BaGa4Al3 (P4/mmm) by DFT-LDA => elastic modulus C33 135.0 GPa, elastic modulus C44 46.88 GPa, Poisson's ratio ν_H in the Hill approximation 0.251
Pt5Zn3 (Cmmm, no. 65) by OFR2 (remark: doubtful: it includes the strain energy of another functional's geometry) => heat of formation -0.45 eV per atom
MgScMoO4 (Imma), Ta substituting for Mo, 12.5% Ta by GGA-PBEsol (remark: doubtful: the cells may differ in a second way, such as a distortion that only some of them made, so their differences needn't come from the stated change) => DOS within ~0.4 eV of E_F 0.343 states/eV per atom
BaPt2Zn4 (P42/mnm, no. 136), Ir(Pt), site fraction 1/8 by PET-OMAD-S (machine-learned potential) => ΔE_sub 1.08 eV